polar orthorhombic (Pca21) HfO2 with Sr on 3.12% of the cation sites and compensating vacancies on 1.56% of the O sites, (111) film at 0% biaxial strain, one quasi-random Hf31SrO63 cell, uniform polarization reversal with the polar and spacer layers swapping roles by r²SCAN+rVV10 (remark: this method missed its lab check; another path to the same state is lower; real films switch at far lower fields) -> intrinsic coercive field from the path's steepest slope (forward) 15.4 MV/cm, intrinsic coercive field from the path's steepest slope (backward) 13.5 MV/cm
polar o-ZrO2 co-doped on the cation sublattice with Gd (3.12%) and Ta (3.12%), stress-free, one quasi-random Zr30GdTaO64 cell, uniform polarization reversal through the tetragonal structure by DFT (PBEsol) (remark: the same calculation in r2SCAN+rVV10 missed its lab check; real films switch at far lower fields) -> intrinsic coercive field from the path's steepest slope (forward) 10.5 MV/cm, intrinsic coercive field from the path's steepest slope (backward) 10.2 MV/cm